Computed values

r2SCAN+rVV10 predicts that S adsorbed on clean Ag(111), coverage 1.2 nm⁻² (cell area 0.86 nm²) (remark: this method missed its lab check on level shifts) has a work function of 4.98 eV and a change in work function from the unmodified surface of 0.47 eV. r2SCAN+rVV10 gives a 5-atom Zn cluster on β-Si3N4(10-10) with 4.5 NH2 and 4.5 NH per nm² (lowest heaped or upright form) a shortest Zn-Zn distance within the cluster of 2.40 Å, a shortest distance to a surface N atom of 2.15 Å, a net Bader charge on the cluster of -0.04 e, a net Hirshfeld spin moment on the cluster of 0.0 μB and an adhesion energy against the free cluster frozen in this shape (positive if bound) of 1.82 eV. harmonic transition-state theory on optB88-vdW//rev-vdW-DF2 gives MoOCl4* dissociation into MoOCl3* and Cl* on Si-terminated Mo3Si(110) with 17.7 preadsorbed Mo atoms per nm² (A = 1.35 nm²) (remark: the same calculation in rev-vdW-DF2 missed its lab check on clean surfaces' barriers; may be too fast, as any rise to the separated fragments isn't counted) a log10 of the reaction probability per collision from the gas (300 °C) of 0.0. GGA-PBEsol gives randomly placed W atoms on Al sites in Al (Fm-3m) (12.0 per 100 lattice sites) a shortest distance from W to the nearest W of 2.61 Å, a shortest distance from W to the nearest Al of 2.65 Å and a shortest distance from Al to the nearest Al of 2.64 Å. r2SCAN+rVV10 predicts that the ligand transfer F* + Hhfac → hfac* + HF, which hands hfac to a top Zr atom (originally bonded to 6 F) on β-ZrF4(-111) slab (cell area 1.80 nm²) has a zero-point correction to the activation barrier (from the adsorbed state) of -0.06 eV, a zero-point correction to the transition-state energy (relative to the separated reactants) of -0.04 eV, a zero-point correction to the adsorption energy before reaction of 0.02 eV and a zero-point correction to the reaction energy (from the separated reactants to the separated products) of -0.09 eV. ωB97X-D3(BJ) predicts that the gas-phase protolysis Rh(hfac)(CO)2 + HCOOH → Rh(HCOO)(CO)2 + Hhfac (Hhfac: hexafluoroacetylacetone (enol), hfac: hexafluoroacetylacetonate) has an activation entropy at 298 K and 1 bar (from separated reactants, singlet path) of -151.4 J/(mol K) and a zero-point contribution to the activation enthalpy (from separated reactants, singlet path) of -8.3 kJ/mol. DD-RSH-CAM predicts that N in an interstitial position (N(i)) in hafnon (HfSiO4) (remark: a lower state may be missing; this method missed its lab check on levels) has an emission width at 300 K (electron capture at charge 0) of 0.96 eV. HSE06 on r2SCAN+rVV10 geometries predicts that centrosymmetric orthorhombic Pbcn HfO2 with La on 6.25% of the cation sites, O vacancies compensating the dopants on 1.56% of the O sites and uncompensated O vacancies on 1.56% of the O sites (unstressed, disorder represented by a single Hf30La2O62 quasirandom cell) (remark: not checked against measurements) has a theoretical band gap (counting any defect levels) of 2.20 eV. HSE06 (relaxed in HSE06) gives Cl on O's site in amorphous In-Ga-Zn oxide (In:Ga:Zn = 1:4:1) (mean over sites, Fermi level at the conduction band minimum, against ½Cl2 and ½O2) (remark: a learned potential made the glass; not checked against measurements) a formation energy (charge +1) of 2.37 eV. binary-encounter-Bethe (BEB) theory on G0W0 levels//ωB97X-D3(BJ) gives gaseous W(CO)2 (name: dicarbonyltungsten) (remark: not checked against measurements) an electron-impact ionization rate coefficient (Maxwellian electrons, kT = 2 eV) of 1.3e-15 m³/s, an electron-impact ionization rate coefficient (Maxwellian electrons, kT = 3 eV) of 6.6e-15 m³/s, an electron-impact ionization rate coefficient (Maxwellian electrons, kT = 5 eV) of 3e-14 m³/s and an electron-impact ionization rate coefficient (Maxwellian electrons, kT = 10 eV) of 1.2e-13 m³/s. rev-vdW-DF2 gives cyclo[C(CH2)CCHCHCH] adsorbed on Al-terminated D023-ZrAl3(110) (remark: this method missed its lab check) a formation energy (against CH4(g) and H2(g)) of 6.50 eV. harmonic transition-state theory on RPBE//rev-vdW-DF2 predicts that the reaction SiH3Cl* → SiH2Cl* + H* on Si-terminated NbSi2(10-12) precovered with 6.5 Br per nm² (1.53 nm² cell) (remark: the surface itself rearranges; the layer rearranges into a higher form than its reference, and a lower one may exist; getting through the layer probably has a higher barrier; the reactant is unbound in this method, so this means little) has a log10 of the forward rate constant in s⁻¹ (200 °C) of -2.8, a log10 of the forward rate constant in s⁻¹ (300 °C) of -0.4 and a log10 of the forward rate constant in s⁻¹ (400 °C) of 1.3. RPBE on r2SCAN geometries predicts that a substitutional Y dopant (YIr) in Ir (Fm-3m) (remark: not checked against measurements) has a solution energy (against bulk Y) of -0.60 eV. rev-vdW-DF2 gives HCl adsorbate on the Si-terminated (011) surface of PtSi (axis setting b < a < c) precovered with 7.6 Pt atoms per nm² (A = 1.58 nm²) (remark: an adsorbed state may be short-lived; the layer has a lower arrangement that the search missed) a net Bader charge on the adsorbate of -0.01 e, a work function change on adsorption of -0.02 eV and a highest harmonic wavenumber of the adsorbate of 1702 cm-1. r²SCAN gives Pca2_1 HfO2:Ca with 3.12% Ca on the cation sublattice and 1.56% compensating plus 3.12% uncompensated V_O on the O sublattice (mechanically free, single Hf31CaO61 SQS, monodomain, long axis as 1, polarization as 3, sign of P taken from the fluorite reference) (remark: not checked against measurements) a piezoelectric constant e33 of -1.34 C/m², a piezoelectric constant e31 of -1.50 C/m², a piezoelectric constant e32 of -1.33 C/m², a piezoelectric constant e15 of -0.25 C/m² and a piezoelectric constant e24 of 0.55 C/m². r²SCAN predicts that K on Ga's site in β-Ga2O3 (C2/m) (on the Ga site with 6 O neighbours at a mean 2.00 Å, net spin 1 μB at charge +1 and 0 μB at charge 0) (remark: the same atoms are lower as another defect; the host also self-traps holes; from an extrapolated curve; such barriers missed their lab check, and real ones can be far lower) has a classical capture barrier from the configuration-coordinate curves (hole capture at charge 0) of 0.04 eV and a Marcus capture barrier (hole capture at charge 0) of 0.08 eV. r²SCAN predicts that an In atom (bonded to 6 O; 3.90 Å from the defect) at an O vacancy with one H 2.4 Å away (charge -1; as H on metal; the missing O was bonded to 1 In and 2 Ga; the metals nearest to the vacant site are Ga at 1.3 Å, In at 1.9 Å, Ga at 2.2 Å, Ga at 3.6 Å and In at 3.6 Å) in amorphous In-Ga oxide (In:Ga = 1:1) (remark: not checked against measurements; a learned potential made the glass; metals trap two of the electrons, and in HSE06 such forms are almost never as stable as charge +1; without the cell's charged background, about 0.2 eV higher per unit of positive charge; with the core hole its sign may differ) has an initial-state In 1s binding-energy shift (relative to its element's mean in the defect-free film) of -0.11 eV and an initial-state In 1s binding-energy shift (relative to the same atom without the defect) of 0.07 eV. r²SCAN predicts that SnO2 (P42/mnm) with Se on 3.12% of the O sites (1.7×10²¹ cm⁻³) (periodic array of neutral dopants, at the undoped r2SCAN lattice, site symmetry m, no spin-orbit coupling) (remark: not checked against measurements; another form is close in energy, and other methods may prefer it) has a dopant scattering potential for electrons (rms matrix element times cell volume, between states 0.82 Å⁻¹ apart and 1.90 eV from the band edge) of 45 eV Å³. GGA-PBEsol gives the band of the symmetric Si-H stretch of SiH2 bonded to two Ge (one mode per cell) at the reacting site before the step SiH2* → SiH* + H* (bridging neighbouring atoms of two dimers in one row (Ge and Ge)) on otherwise clean Si(001)-2×1, with its top layer of Ge (2.4 nm² cell) a mean length of the stretching bonds of 1.509 Å. GGA-PBEsol predicts that rock salt AlN with Ca on 12.5% of the cation sites and Sn on 12.5% of the cation sites (stress-free, one quasi-random Al36Ca6Sn6N48 cell) (remark: the same calculation in r2SCAN+rVV10 missed its lab check) has an energy relative to the wurtzite phase of 261.7 meV per formula unit. LAK on r2SCAN geometries predicts that an O atom (bonded to 3 Ga; 3.06 Å from the defect) at an O vacancy (charge 0; the missing O was bonded to 1 In and 2 Ga; nearest metals Ga at 1.5 Å, In at 1.8 Å, Ga at 2.3 Å, Ga at 3.2 Å and Ga at 3.4 Å) in amorphous InGaO_x (In/Ga = 1/5) (remark: such values missed their lab check; a learned potential made the glass) has a quadrupole coupling C_Q of ¹⁷O of 4.96 MHz. r²SCAN predicts that a Zn atom (neighbours O at 1.99, 2.01 and 2.06 Å; H at 1.56 Å; nearest metal Zn at 2.88 Å; 1.56 Å from the defect) at interstitial H (charge -1; as H on metal; nearest metals Zn at 1.6 Å, Zn at 2.4 Å, Zn at 2.4 Å, Zn at 2.7 Å and Zn at 3.2 Å) in amorphous InZnO_x (In/Zn = 1/3) (remark: such values missed their lab check; a learned potential made the glass; usually not the lowest form at this charge; includes a lasting rearrangement of the glass) has a quadrupole coupling C_Q of ⁶⁷Zn of -26.4 MHz and a field-gradient asymmetry η of 0.72. rev-vdW-DF2 predicts that MoCp2Cl2 adsorbed on Mo(110) precovered with 11.4 O per nm² (1.75 nm² cell) (remark: this method missed its lab check on clean surfaces; the layer has a lower arrangement that the search missed) has an adsorption energy (negative if bound) of -2.71 eV. RPBE//r2SCAN+rVV10 gives the etch reaction MgF2(s) + CF3COOH(g) → MgF(CF3COO)(g) + HF(g) of MgF2 bulk phase (P42/mnm) (remark: only r2SCAN+rVV10 has a lab check's verdict) an overall reaction energy per atom removed of 2.71 eV. r2SCAN on HSE06 geometries predicts that a F–F defect pair (F(i)–F(O)) in monoclinic ZrO2 (charge -1, spin 1/2, on the O site with 3 Zr at a mean 2.09 Å, about C1 symmetry, nucleus: Zr with 6 O at 2.13 to 2.30 Å and 2 F at 2.31 to 2.52 Å, with the most spin) (remark: not checked against measurements) has a quadrupole coupling eQVzz/h of ⁹¹Zr of 41.5 MHz. ωB97M-V/SMD//B3LYP-D4 predicts that the third transition state in the aqueous cleavage of the Si-O bond of SiF3-OSiH3 (a cluster model of SiO2) by F⁻ (1 further explicit water, etchant at 1 mol/L, associative path; at this point: H transfer) has a Si-O Wiberg bond order (bond to the leaving group) of 0.36, an intrinsic atomic orbital charge on the central Si of 2.00 e and an intrinsic atomic orbital charge on the leaving O of -0.93 e. r²SCAN predicts that an In atom (bonded to 5 O; to 6 O without the defect; 3.89 Å from the defect) at an O vacancy holding two H (charge +2; as one H on metal and a hydroxyl; the missing O was bonded to 2 In and 2 Ga; nearest metals Ga at 1.8 Å, Ga at 1.9 Å, In at 2.7 Å, In at 3.2 Å and Ga at 3.5 Å) in amorphous InGaO_x (In/Ga = 2/1) (remark: not checked against measurements; a learned potential made the glass; includes a lasting rearrangement of the glass; without the cell's charged background, about 0.2 eV higher per unit of positive charge; with the core hole its sign may differ) has an initial-state In 1s binding-energy shift (relative to its element's mean in the defect-free film) of 0.27 eV and an initial-state In 1s binding-energy shift (relative to the same atom without the defect) of 0.07 eV. r2SCAN + transition-state theory with a kT/h prefactor gives O vacancy close to the Si(001)/Al2O3 interface (2.8 Å into the amorphous Al2O3 from interface 1, the upper (001) face of Si against Al2O3, total charge +1, reaction: H in the O vacancy → the vacancy + H on a nearby anion) (remark: one path at one site in one model; not checked against measurements) a log10 of the zero-point-corrected forward rate per second (at 125 °C) of -28.3, a log10 of the zero-point-corrected forward rate per second (at 400 °C) of -11.2, a log10 of the zero-point-corrected reverse rate per second (at 125 °C) of 5.3 and a log10 of the zero-point-corrected reverse rate per second (at 400 °C) of 8.6. PBE0-D3(BJ)//ωB97X-D3(BJ) predicts that the gas-phase dissociative electron attachment e⁻ + Co(iPr-amd)2 → Co(iPr-amd)⁻ + iPr-amd (iPr-amd: N,N'-diisopropylacetamidinato) (remark: not checked against measurements; a ground state's spin is unsure) has a thermochemical threshold energy at 0 K of 3.73 eV. r²SCAN predicts that the recoil ejection of HfF2 from the surface of fluorinated monoclinic HfO2(-111), with 18.3 F per nm², then modified (O replaced by 2 F: 2.3 per nm²) (kick along the outward normal to the group HfF2 as a whole, which has 5 Hf-F bonds to the surface and whose Hf lies 1.52 Å below the highest atom, 1.31 nm² cell at 0 K) has a mean length of its Hf-F bonds to the surface (before the kick) of 2.19 Å, a mean Hf-F bond length within the group (before the kick) of 1.87 Å, a total Bader charge of the group (before the kick) of 1.49 e, a Bader charge of the kicked Hf (before the kick) of 2.77 e and a mean Bader charge of the F bonded to it (before the kick) of -0.73 e. rev-vdW-DF2 gives Al(C2H5) adsorbate on Al/Cu-terminated θ-phase CuAl2(101) (remark: this method missed its lab check) a formation energy (against Al(s), CH4(g) and H2(g)) of 0.90 eV. RPBE//rev-vdW-DF2 predicts that the CH2CH2CHCHCH ring adsorbed on Si/Ti-terminated Ti5Si3(0001) (remark: the same calculation in rev-vdW-DF2 missed its lab check; the program warned about an electronic state) has a formation energy (against CH4(g) and H2(g)) of 5.30 eV.